Relaxed structures from a DFT study of interstitial O near the interface of amorphous HfO2 on amorphous InGaZnO4

They can include metastable forms and reference structures, such as a clean host or a free molecule. Learned potentials proposed many of the starting structures, and made any amorphous part.

A periodic cell (Ga20Hf40In20O161Zn20, charge +2), relaxed in r2SCAN:
261
Lattice="11 0 0 0 11 0 0 0 26.3517" pbc="T T T"
O 7.904 1.032 0.066
O 6.083 8.368 0.1
In 1.734 9.287 0.286
O 4.364 5.674 0.396
O 5.182 0.071 0.493
Ga 0.884 4.336 0.715
O 3.461 8.237 0.678
O 10.36 5.56 0.839
In 9.552 2.155 0.934
Zn 5.233 2.048 1.008
O 0.232 7.928 1.136
O 7.625 9.778 1.538
Zn 6.986 7.473 1.61
O 7.179 5.409 1.696
In 1.876 1.031 1.944
In 4.858 9.551 1.863
In 9.695 9.551 1.885
O 0.74 10.28 1.862
O 0.753 2.834 1.975
O 1.847 5.359 1.985
Zn 7.274 0.597 2.083
O 3.657 2.14 2.195
Ga 9.005 5.497 2.211
In 3.663 6.558 2.218
O 6.642 2.419 2.338
O 8.8 7.448 2.281
Ga 0.684 6.768 2.513
O 9.231 3.648 2.645
O 9.268 0.829 2.655
O 5.37 7.726 2.789
O 3.205 10.435 2.837
Zn 2.963 3.753 2.919
Zn 6.228 4.195 2.971
O 2.02 7.829 3.132
O 5.853 10.859 3.402
O 4.513 4.87 3.463
O 10.46 5.92 3.625
Ga 1.623 9.607 3.602
Zn 4.233 0.931 3.723
In 0.106 3.836 3.798
Zn 8.175 2.44 3.887
O 10.339 9.273 3.937
O 1.225 0.614 4.103
O 7.657 5.986 4.529
In 9.121 7.588 4.524
In 10.194 0.359 4.617
O 1.994 3.997 4.587
In 5.785 7.191 4.781
Ga 6.838 10.38 4.857
O 6.761 3.283 5.006
O 3.671 6.81 4.958
O 7.296 8.653 4.974
O 8.166 0.685 5.231
O 10.18 2.634 5.195
O 3.734 1.738 5.389
O 2.071 9.432 5.45
In 3.645 4.8 5.57
Ga 7.263 4.811 5.895
In 2.022 0.624 6.106
Zn 5.421 2.162 6.071
Ga 2.997 8.002 6.139
O 5.968 0.086 6.335
O 5.636 5.593 6.329
O 9.918 7.515 6.474
O 10.963 10.741 6.508
O 4.763 8.459 6.715
Zn 0.385 8.798 6.787
Ga 10.622 3.057 6.946
Ga 7.731 0.977 7.095
O 0.071 4.769 7.423
O 8.338 4.888 7.39
O 1.82 7.435 7.416
Ga 4.874 10.131 7.479
O 0.989 1.926 7.61
O 3.271 4.484 7.589
Ga 9.76 6.098 7.587
O 6.457 2.254 7.696
Zn 5.549 6.95 7.74
O 3.142 10.723 7.715
O 9.183 2.165 7.767
Zn 1.735 5.608 8.097
O 8.453 10.591 8.072
In 10.391 0.398 8.454
O 7.194 7.254 8.694
O 0.585 9.544 8.843
In 7.789 3.468 8.921
O 5.744 10.401 9.054
Zn 2.015 2.27 9.166
Ga 4.19 4.52 9.27
O 4.503 6.428 9.268
O 10.249 6.681 9.329
In 7.561 9.177 9.255
Ga 2.37 9.992 9.259
Zn 5.49 1.382 9.433
O 3.926 2.659 9.553
O 6.086 4.463 10.022
O 3.638 8.895 9.996
O 2.388 5.387 10.109
Ga 10.89 8.336 10.072
O 2.149 0.461 10.293
O 7.161 1.955 10.27
O 10.072 0.942 10.425
Ga 3.142 7.134 10.536
O 9.024 3.969 10.566
In 6.318 6.581 10.556
O 9.267 9.037 10.608
Ga 9.627 5.693 10.773
O 1.324 2.74 10.954
O 1.386 7.899 11.072
O 6.49 8.763 11.1
Ga 4.918 9.829 11.09
In 8.277 0.629 11.349
O 5.067 0.656 11.316
Zn 0.635 0.61 11.555
In 3.389 1.822 11.569
Ga 1.697 4.397 11.625
O 8.171 6.415 11.627
Zn 6.718 3.318 11.696
O 10.995 5.208 11.902
O 4.534 6.745 11.887
O 3.489 3.905 12.128
In 9.844 3.208 12.404
In 8.555 8.434 12.542
O 0.295 9.96 12.574
O 4.224 9.404 12.778
O 7.9 2.155 12.884
Ga 4.433 5.223 12.884
Ga 1.045 8.325 12.952
O 8.094 10.499 13.037
O 6.16 4.513 13.148
O 10.758 1.561 13.212
O 2.652 1.014 13.334
O 10.379 7.477 13.339
O 2.008 6.696 13.452
Zn 5.5 8.227 13.471
O 1.189 3.921 13.586
Zn 7.76 5.78 13.665
O 7.201 7.613 13.851
Zn 10.23 10.709 13.929
O 9.389 4.578 13.964
Hf 0.214 5.716 14.093
Zn 3.248 10.305 14.124
Hf 1.417 2.121 14.437
Hf 7.421 0.969 14.615
O 4.238 5.506 14.721
O 1.832 8.852 14.747
O 5.648 2.251 15.073
Hf 2.97 7.132 15.273
O 4.708 8.192 15.333
Hf 5.677 4.238 15.352
O 8.958 10.883 15.402
O 0.662 0.325 15.512
O 7.35 5.198 15.624
O 8.434 2.364 15.712
O 6.082 10.818 15.716
O 2.873 2.603 15.838
O 1.633 5.65 15.836
O 10.178 6.024 15.88
O 0.12 2.808 15.954
O 3.338 10.71 16.039
Hf 9.165 4.279 16.158
Hf 4.506 1.23 16.489
Hf 10.002 1.164 16.561
Hf 1.301 9.756 16.695
Hf 5.836 9.037 16.759
O 7.493 8.001 16.965
O 2.376 7.88 17.149
O 10.767 8.293 17.102
O 5.447 4.324 17.327
Hf 1.754 3.375 17.434
Hf 0.535 6.439 17.404
O 10.862 4.361 17.669
O 10.482 10.629 17.822
O 8.273 4.637 17.936
O 5.072 7.426 17.945
O 5.926 1.471 18.001
O 3.531 2.255 18.214
Hf 6.743 6.152 18.157
Hf 9.036 8.763 18.154
O 9.324 1.972 18.308
O 2.254 10.31 18.347
O 2.096 5.257 18.468
O 5.095 9.968 18.506
O 7.932 10.4 18.558
O 1.054 2.024 18.661
Hf 5.358 3.139 19.004
Hf 3.518 8.562 18.994
O 8.094 7.213 19.247
Hf 9.776 3.767 19.28
O 10.572 6.239 19.294
Hf 9.697 0.416 19.653
Hf 2.555 0.885 19.661
O 1.683 7.836 19.746
Hf 6.352 0.219 19.754
O 5.803 5.276 19.757
O 9.99 9.063 19.963
O 2.656 3.982 20.117
O 6.868 2.537 20.195
O 4.574 1.41 20.407
O 3.917 4.162 20.371
Hf 1.353 5.827 20.38
O 8.557 4.791 20.476
O 0.561 0.238 20.621
O 3.031 10.004 20.619
O 4.298 7.691 20.657
O 9.683 2.21 20.78
O 0.278 4.129 20.755
O 8.122 0.161 20.921
Hf 9.257 6.642 20.92
Hf 0.787 9.182 21.066
O 2.308 2.098 21.414
O 5.99 9.954 21.444
Hf 4.697 5.913 21.658
Hf 7.591 3.568 21.791
O 0.153 7.039 21.769
Hf 0.367 2.294 21.893
O 7.953 7.81 21.888
O 2.579 6.018 21.96
O 6.5 5.209 22.288
Hf 4.181 9.233 22.252
Hf 4.186 2.162 22.416
Hf 7.936 9.771 22.404
O 2.092 8.726 22.606
O 10.105 9.569 22.566
O 8.938 5.539 22.832
O 4.025 0.2 22.895
O 6.196 2.404 22.877
O 4.131 4.199 23.022
O 5.112 7.397 23.065
O 8.748 2.866 23.306
O 0.621 0.833 23.443
O 0.43 3.415 23.542
Hf 1.524 6.996 23.462
Hf 7.287 6.704 23.584
O 8.527 0.09 24.021
O 7.265 8.749 24.111
O 3.325 2.101 24.351
Hf 9.693 4.417 24.405
Hf 10.419 10.416 24.395
O 3.98 9.23 24.524
O 6.121 0.301 24.591
Hf 7.335 1.977 24.614
O 0.102 6.027 24.593
O 2.992 6.293 24.624
O 5.885 5.808 24.856
O 0.637 8.618 24.898
Hf 4.132 0.18 24.971
Hf 1.204 2.047 25.016
Hf 3.98 4.322 25.074
O 8.515 6.334 25.229
Hf 4.587 7.384 25.365
O 8.222 3.606 25.642
O 5.558 3.074 25.719
Hf 7.288 10.002 25.796
O 10.806 0.788 25.918
O 10.748 3.306 25.931
Hf 10.169 7.265 25.885
O 9.316 9.239 25.911
O 2.259 3.711 25.965
O 2.379 0.362 26.136
Zn 6.768 4.77 26.281

A periodic cell (Ga20Hf40In20O161Zn20), relaxed in r2SCAN:
261
Lattice="11 0 0 0 11 0 0 0 26.3517" pbc="T T T"
O 7.874 1.044 0.06
O 6.062 8.414 0.124
In 1.716 9.297 0.262
O 5.163 0.095 0.496
O 4.391 5.733 0.47
Ga 0.877 4.336 0.726
O 3.444 8.27 0.697
In 9.523 2.174 0.892
O 10.393 5.607 0.909
Zn 5.233 2.039 1.006
O 0.2 7.967 1.129
O 7.639 9.788 1.538
Zn 6.976 7.496 1.605
O 7.185 5.428 1.692
In 4.841 9.568 1.847
In 1.878 1.04 1.927
In 9.695 9.562 1.87
O 0.734 10.296 1.869
O 0.753 2.844 1.994
O 1.849 5.364 1.997
Zn 7.267 0.606 2.068
O 3.656 2.152 2.207
Ga 8.995 5.519 2.245
In 3.636 6.605 2.248
O 8.783 7.462 2.322
O 6.626 2.432 2.357
Ga 0.643 6.761 2.474
O 9.223 3.671 2.646
O 9.252 0.876 2.656
O 5.367 7.752 2.806
Zn 2.946 3.77 2.909
Zn 6.19 4.219 2.906
O 3.194 10.441 2.857
O 1.969 7.826 3.139
O 5.845 10.867 3.4
O 4.503 4.876 3.477
Ga 1.597 9.615 3.591
Zn 4.225 0.938 3.725
O 10.455 5.934 3.656
Zn 8.143 2.457 3.849
In 0.097 3.848 3.797
O 10.328 9.303 3.94
O 1.217 0.633 4.106
O 7.657 5.998 4.54
In 9.12 7.611 4.528
In 10.183 0.392 4.601
O 1.986 4.001 4.595
In 5.787 7.199 4.78
Ga 6.833 10.39 4.848
O 3.665 6.82 4.948
O 6.766 3.277 5.029
O 7.292 8.665 5.002
O 8.159 0.69 5.234
O 10.179 2.649 5.202
O 3.729 1.743 5.398
O 2.046 9.436 5.448
In 3.642 4.805 5.562
Ga 7.257 4.814 5.893
In 2.01 0.637 6.098
Zn 5.421 2.17 6.065
Ga 2.984 8.009 6.127
O 5.957 0.096 6.327
O 5.629 5.603 6.327
O 9.91 7.532 6.481
O 10.95 10.76 6.501
O 4.748 8.47 6.708
Zn 0.38 8.815 6.774
Ga 10.616 3.07 6.947
Ga 7.724 0.986 7.088
O 0.063 4.781 7.429
O 8.33 4.897 7.392
O 1.814 7.44 7.409
Ga 4.862 10.143 7.469
O 0.984 1.941 7.607
O 3.266 4.494 7.582
Ga 9.748 6.11 7.587
O 6.45 2.256 7.702
Zn 5.54 6.964 7.734
O 3.127 10.726 7.707
O 9.177 2.176 7.767
Zn 1.731 5.617 8.098
O 8.444 10.6 8.067
In 10.383 0.406 8.446
O 7.186 7.266 8.683
O 0.574 9.548 8.83
In 7.781 3.472 8.925
O 5.734 10.411 9.04
Zn 2.005 2.286 9.165
Ga 4.184 4.529 9.264
O 4.493 6.439 9.256
O 10.236 6.689 9.326
In 7.544 9.19 9.252
Ga 2.358 9.996 9.255
Zn 5.485 1.389 9.436
O 3.918 2.67 9.547
O 6.079 4.472 10.007
O 3.629 8.903 9.991
O 2.384 5.392 10.106
Ga 10.873 8.347 10.066
O 2.13 0.47 10.279
O 7.158 1.958 10.276
O 10.073 0.942 10.413
Ga 3.135 7.139 10.535
O 9.017 3.969 10.568
In 6.312 6.589 10.553
O 9.249 9.046 10.598
Ga 9.614 5.696 10.77
O 1.318 2.759 10.945
O 1.377 7.911 11.048
O 6.471 8.765 11.083
Ga 4.905 9.835 11.098
O 5.044 0.662 11.302
In 8.29 0.638 11.358
Zn 0.63 0.605 11.559
In 3.373 1.831 11.564
Ga 1.688 4.413 11.637
O 8.163 6.429 11.611
Zn 6.731 3.321 11.705
O 10.985 5.222 11.891
O 4.527 6.74 11.87
O 3.475 3.908 12.137
In 9.858 3.215 12.419
In 8.553 8.441 12.546
O 0.255 9.94 12.543
O 4.215 9.4 12.774
O 7.913 2.158 12.88
Ga 4.437 5.223 12.879
Ga 1.039 8.318 12.938
O 8.034 10.492 13.021
O 6.159 4.518 13.134
O 10.758 1.543 13.193
O 2.623 0.99 13.305
O 10.366 7.486 13.34
O 1.996 6.687 13.402
Zn 5.499 8.236 13.482
O 1.147 3.905 13.574
Zn 7.745 5.769 13.692
O 7.197 7.603 13.837
O 9.37 4.578 13.959
Zn 10.275 10.698 13.959
Hf 0.187 5.724 14.101
Zn 3.257 10.305 14.136
Hf 1.421 2.111 14.442
Hf 7.413 0.96 14.613
O 4.226 5.51 14.706
O 1.828 8.851 14.709
O 5.647 2.252 15.059
Hf 2.958 7.139 15.241
O 4.701 8.197 15.318
Hf 5.639 4.23 15.387
O 8.957 10.867 15.382
O 0.655 0.293 15.496
O 7.322 5.175 15.645
O 8.43 2.342 15.711
O 6.081 10.823 15.713
O 2.883 2.618 15.806
O 1.585 5.689 15.76
O 0.118 2.756 15.937
O 10.135 6.013 15.879
O 3.326 10.716 16.039
Hf 9.148 4.26 16.185
Hf 4.513 1.235 16.502
Hf 9.992 1.143 16.568
Hf 1.306 9.728 16.704
Hf 5.841 9.027 16.759
O 7.524 8.058 16.93
O 2.401 7.871 17.112
O 10.791 8.268 17.116
O 5.375 4.302 17.33
Hf 1.738 3.335 17.44
Hf 0.536 6.387 17.407
O 10.832 4.323 17.604
O 10.495 10.613 17.826
O 5.095 7.421 17.929
O 5.868 1.512 18.011
O 8.289 4.615 17.964
Hf 9.046 8.766 18.139
O 3.461 2.203 18.195
Hf 6.762 6.108 18.183
O 9.339 1.981 18.301
O 2.03 5.185 18.368
O 2.245 10.262 18.351
O 5.1 9.963 18.482
O 7.968 10.418 18.566
O 1.026 2.027 18.707
Hf 3.553 8.52 18.979
Hf 5.188 3.201 19.081
O 8.169 7.181 19.196
Hf 9.853 3.787 19.308
O 10.641 6.092 19.328
Hf 9.691 0.428 19.648
Hf 6.323 0.279 19.742
Hf 2.561 0.843 19.679
O 5.909 5.292 19.733
O 1.728 7.742 19.703
O 3.45 4.399 19.965
O 10.018 8.934 19.969
O 6.813 2.497 20.152
Hf 1.518 5.696 20.325
O 4.541 1.273 20.358
O 0.542 0.177 20.625
O 8.665 4.774 20.563
O 4.314 7.654 20.648
O 2.999 9.93 20.616
O 0.45 4.04 20.734
O 9.718 2.205 20.762
O 8.124 0.178 20.924
Hf 9.32 6.687 20.918
O 4.362 3.803 20.966
Hf 0.839 9.099 21.023
O 2.316 2.04 21.391
O 5.992 9.943 21.435
Hf 4.689 5.837 21.613
Hf 7.499 3.551 21.712
O 0.219 7.017 21.742
O 7.923 7.819 21.846
Hf 0.408 2.236 21.863
O 2.602 5.952 22.015
Hf 4.196 9.219 22.243
O 6.512 5.202 22.316
Hf 4.111 2.226 22.443
Hf 7.912 9.769 22.38
O 2.103 8.691 22.611
O 10.072 9.541 22.572
O 4.034 0.19 22.877
O 6.149 2.391 22.869
O 8.995 5.678 22.875
O 5.099 7.373 23.067
O 8.677 2.925 23.242
O 4.12 4.229 23.28
O 0.623 0.803 23.454
O 0.396 3.374 23.527
Hf 1.541 6.961 23.452
Hf 7.28 6.721 23.563
O 8.512 0.117 24.009
O 7.256 8.758 24.11
Hf 9.696 4.41 24.338
O 3.252 2.038 24.357
Hf 10.402 10.406 24.364
O 3.971 9.228 24.522
O 6.108 0.299 24.592
Hf 7.307 1.983 24.574
O 0.111 6.008 24.611
O 2.962 6.338 24.722
Hf 4.115 0.179 24.938
O 5.907 5.856 24.903
O 0.617 8.622 24.89
Hf 1.185 2.045 25.017
Hf 4.001 4.355 25.22
O 8.495 6.329 25.278
Hf 4.587 7.404 25.357
O 8.253 3.582 25.621
O 5.58 3.072 25.742
Hf 7.285 10.016 25.79
O 10.777 0.807 25.92
O 10.745 3.349 25.932
Hf 10.162 7.263 25.867
O 9.302 9.241 25.898
O 2.262 3.667 26.024
O 2.363 0.347 26.151
Zn 6.874 4.822 26.24

A periodic cell (Ga20Hf40In20O161Zn20, charge -1, net moment 1 μB), relaxed in r2SCAN:
261
Lattice="11 0 0 0 11 0 0 0 26.3517" pbc="T T T"
O 7.963 0.993 0.077
O 6.115 8.384 0.107
In 1.774 9.281 0.254
O 5.216 0.094 0.522
O 4.435 5.713 0.464
Ga 0.929 4.322 0.721
O 3.494 8.251 0.707
In 9.598 2.158 0.882
O 10.446 5.589 0.931
Zn 5.278 2.031 1.02
O 0.242 7.954 1.129
Zn 7.016 7.458 1.586
O 7.671 9.751 1.556
O 7.229 5.395 1.667
In 4.888 9.556 1.849
In 1.923 1.029 1.914
In 9.74 9.552 1.854
O 0.783 10.282 1.859
O 0.787 2.831 1.994
O 1.892 5.351 1.999
Zn 7.315 0.59 2.056
O 3.693 2.146 2.218
Ga 9.032 5.496 2.243
In 3.669 6.6 2.234
O 8.818 7.434 2.321
O 6.659 2.413 2.389
Ga 0.673 6.742 2.473
O 9.301 0.845 2.637
O 9.256 3.65 2.649
O 5.41 7.733 2.793
Zn 2.983 3.762 2.919
Zn 6.209 4.218 2.88
O 3.231 10.427 2.86
O 1.996 7.813 3.144
O 5.879 10.857 3.401
O 4.535 4.885 3.481
Ga 1.626 9.607 3.581
Zn 4.259 0.922 3.728
O 10.488 5.919 3.665
In 0.129 3.834 3.795
Zn 8.152 2.463 3.86
O 10.357 9.294 3.929
O 1.235 0.641 4.09
O 7.673 5.998 4.544
In 9.142 7.608 4.514
In 10.196 0.39 4.577
O 2.015 4.007 4.599
In 5.816 7.208 4.773
Ga 6.854 10.396 4.861
O 6.777 3.287 5.046
O 3.698 6.85 4.951
O 7.316 8.67 5.008
O 8.169 0.71 5.226
O 10.193 2.653 5.199
O 3.738 1.74 5.387
O 2.062 9.455 5.44
In 3.656 4.838 5.564
Ga 7.26 4.826 5.902
In 2.009 0.659 6.086
Zn 5.413 2.199 6.063
Ga 3.002 8.036 6.126
O 5.961 0.118 6.326
O 5.638 5.626 6.335
O 9.916 7.541 6.47
O 10.953 10.766 6.475
O 4.747 8.517 6.722
Zn 0.389 8.822 6.76
Ga 10.605 3.088 6.946
Ga 7.7 1.022 7.084
O 0.05 4.8 7.428
O 8.314 4.928 7.412
O 1.812 7.454 7.384
Ga 4.849 10.193 7.482
O 0.975 1.959 7.597
O 3.258 4.529 7.577
Ga 9.739 6.132 7.59
O 6.425 2.292 7.707
Zn 5.532 7 7.73
O 3.11 10.769 7.713
O 9.153 2.207 7.755
O 8.415 10.613 8.032
Zn 1.715 5.644 8.093
In 10.36 0.409 8.399
O 7.161 7.323 8.687
O 0.559 9.567 8.81
In 7.759 3.5 8.938
O 5.704 10.484 9.059
Zn 1.965 2.332 9.176
O 4.456 6.492 9.246
Ga 4.155 4.582 9.269
O 10.203 6.72 9.324
In 7.503 9.251 9.272
Ga 2.327 10.055 9.264
Zn 5.429 1.458 9.475
O 3.872 2.741 9.587
O 6.044 4.525 10.021
O 3.594 8.963 10.006
O 2.346 5.452 10.099
Ga 10.836 8.388 10.056
O 2.087 0.529 10.285
O 10.065 0.949 10.343
O 7.123 2 10.281
In 6.26 6.651 10.548
Ga 3.094 7.196 10.534
O 8.967 4.013 10.601
O 9.211 9.073 10.589
Ga 9.547 5.747 10.771
O 1.272 2.846 10.932
O 1.338 7.961 11.036
O 6.398 8.799 11.075
Ga 4.864 9.913 11.111
O 4.946 0.746 11.319
In 8.331 0.738 11.366
Zn 0.588 0.648 11.553
In 3.282 1.92 11.628
Ga 1.612 4.501 11.636
O 8.106 6.501 11.61
Zn 6.704 3.382 11.711
O 10.922 5.319 11.902
O 4.479 6.802 11.87
O 3.363 3.994 12.21
In 9.826 3.301 12.497
O 0.176 9.952 12.505
In 8.519 8.508 12.552
O 4.18 9.506 12.801
O 7.868 2.229 12.881
Ga 4.367 5.307 12.9
Ga 0.996 8.355 12.933
O 7.821 10.521 12.909
O 10.649 1.528 13.089
O 6.095 4.576 13.156
O 2.469 1.12 13.358
O 1.95 6.724 13.355
O 10.308 7.555 13.396
Zn 5.485 8.362 13.494
O 0.934 3.927 13.603
Zn 7.625 5.837 13.666
O 7.162 7.662 13.861
O 9.182 4.691 13.961
Zn 10.255 10.727 13.952
Hf 0.126 5.792 14.127
Zn 3.185 10.439 14.132
Hf 7.227 0.944 14.524
Hf 1.226 2.156 14.581
O 4.173 5.54 14.732
O 1.815 8.927 14.665
O 5.433 2.193 14.823
Hf 2.955 7.247 15.208
O 4.726 8.248 15.322
O 8.804 10.824 15.25
Hf 5.489 4.141 15.365
O 0.508 0.338 15.495
O 10.525 2.717 15.649
O 1.547 5.858 15.684
O 5.973 10.819 15.702
O 8.036 2.272 15.8
O 7.101 5.137 15.947
O 10.1 5.892 15.937
O 2.512 2.641 16.011
O 3.197 10.834 16.044
Hf 9.075 4.134 16.106
Hf 9.747 1.063 16.521
Hf 4.514 1.285 16.511
Hf 1.354 9.797 16.731
Hf 5.924 8.993 16.768
O 7.653 8.051 16.879
O 4.742 3.611 17.073
O 2.503 7.965 17.081
O 10.856 8.224 17.09
Hf 0.548 6.323 17.385
O 0.199 4.155 17.608
O 10.552 10.605 17.761
Hf 2.121 3.396 17.882
O 5.253 7.339 17.855
O 5.918 1.368 17.988
O 8.598 4.613 17.958
Hf 7.037 6.121 17.978
Hf 9.156 8.76 18.124
O 3.486 1.835 18.284
O 9.417 1.937 18.298
O 2.24 5.502 18.319
O 2.246 10.196 18.428
O 5.156 9.835 18.502
O 8.043 10.412 18.454
O 1.117 2.088 19.022
Hf 3.639 8.39 18.973
Hf 5.241 3.038 19.111
O 6.079 4.897 19.115
O 8.306 7.155 19.181
Hf 10.034 3.685 19.279
O 10.704 6.014 19.319
Hf 6.438 0.2 19.707
Hf 9.845 0.368 19.651
O 3.183 4.21 19.674
O 1.759 7.75 19.725
Hf 2.654 0.71 19.78
O 10.12 9.074 19.92
O 6.99 2.27 20.047
Hf 1.584 5.724 20.316
O 4.663 1.196 20.42
O 8.746 4.612 20.589
O 4.343 7.365 20.586
O 3.168 9.803 20.63
O 0.691 0.125 20.708
O 9.876 2.104 20.746
O 0.51 4.078 20.803
O 8.243 0.059 20.868
Hf 9.363 6.515 20.939
Hf 0.891 9.054 21.047
O 5.111 3.681 21.115
O 2.478 2.06 21.434
O 6.084 9.849 21.445
Hf 7.315 3.505 21.595
O 0.249 7.004 21.727
Hf 0.549 2.222 21.811
Hf 4.671 5.686 21.768
O 8.051 7.79 21.825
O 2.588 5.86 22.058
O 6.636 5.361 22.192
Hf 4.283 9.192 22.277
Hf 4.27 2.222 22.404
Hf 8.015 9.718 22.352
O 2.18 8.64 22.631
O 10.171 9.504 22.584
O 4.13 0.152 22.888
O 9.096 5.725 22.919
O 6.26 2.273 22.959
O 8.663 3.001 23.143
O 5.107 7.348 23.107
O 4.16 4.236 23.279
O 0.734 0.773 23.457
O 0.452 3.324 23.52
Hf 1.571 6.929 23.468
Hf 7.364 6.725 23.568
O 8.623 0.134 23.974
O 7.348 8.746 24.098
Hf 9.765 4.34 24.273
O 3.372 2.046 24.374
Hf 10.501 10.394 24.353
Hf 7.478 1.905 24.535
O 6.205 0.249 24.627
O 0.158 5.973 24.632
O 4.028 9.22 24.557
O 2.999 6.318 24.733
Hf 4.205 0.181 24.94
O 5.965 5.814 24.875
O 0.673 8.595 24.896
Hf 1.277 2.027 25.006
Hf 4.068 4.316 25.248
O 8.52 6.321 25.322
Hf 4.635 7.375 25.343
O 8.357 3.512 25.606
O 5.644 3.092 25.798
Hf 7.353 9.974 25.805
O 10.86 0.798 25.915
O 10.826 3.337 25.917
Hf 10.205 7.228 25.871
O 9.369 9.236 25.904
O 2.434 0.33 26.148
O 2.336 3.643 26.054
Zn 6.964 4.769 26.2
